When MnRuGe (No. 189) is calculated with r2SCAN + spin-orbit coupling, the magnetocrystalline anisotropy energy per unit volume is 1.60 MJ/m³, the magnetocrystalline anisotropy energy is 0.43 meV per magnetic atom, the anisotropy field B_a is 3.6 T, the hardness parameter κ is 1.26 and the theoretical maximum energy product is 252 kJ/m³.

When SrAg₂GaSn (No. 107) is calculated with r2SCAN, the shear modulus is 19.3 GPa, the Young's modulus E is 52.2 GPa, the ν is 0.35 and the universal anisotropy is 0.75.

When Er₃Pt (No. 62) is calculated with r2SCAN, the principal EFG component V_zz at the Pt site is 27.9 ×10²¹ V/m² and the EFG asymmetry (Pt) is 0.52.

We ran r2SCAN with HSE06 band edges on a tantalum-for-titanium substitution (TaTi) in rutile TiO₂ (in the growth environment that most promotes this defect) (remark: further charges may be stable) and found that its formation energy (E_F = E_g/2) is -1.27 eV.